Calculated properties

| crystal | case | functional | nuclear quadrupole coupling constant (NQCC) of gallium-69 [MHz] | Voronoi spin population of the atom [electrons] |
|---|---|---|---|---|
| wurtzite gallium(III) nitride | Cu_Ga, charge 0, spin 1, about Cs symmetry, nucleus: Ga with 4 N at 1.91 to 1.95 Å, 3.22 Å from the atom with the most spin, mean of 2 alike | DD-PBE0 on HSE06 geometries | -6.50 | -0.001 |